{"formula": "NaPbTlBr6", "sg": "No. 149", "xc": "HSE06", "formation energy per atom [eV per atom]": -0.99}
{"formula": "TaNiGa", "sg": "No. 187", "xc": "OFR2", "formation energy per atom [eV per atom]": -0.31}
{"formula": "HgMg2ZnSeTe3", "sg": "No. 38", "xc": "PET-MAD-S 1.6 (machine-learned potential)", "formation energy per atom [eV per atom]": -0.77}
{"formula": "HfZrS2Se2", "sg": "No. 12", "xc": "rev-vdW-DF2", "remark": "doubtful: it includes the strain energy of another functional's geometry", "formation energy per atom [eV per atom]": -1.53}
{"formula": "NbMoN", "sg": "No. 129", "xc": "HSE06", "formation energy per atom [eV per atom]": -0.87}
{"formula": "InGa2AsP2", "sg": "I-4m2", "xc": "WC", "remark": "doubtful: it includes the strain energy of another functional's geometry", "formation energy per atom [eV per atom]": -0.29}
{"formula": "ScCu2InO4", "sg": "No. 164", "xc": "LDA", "formation energy per atom [eV per atom]": -1.96}
{"formula": "Cu2HgCl2Br2", "sg": "No. 5", "xc": "r2SCAN", "formation energy per atom [eV per atom]": -0.59}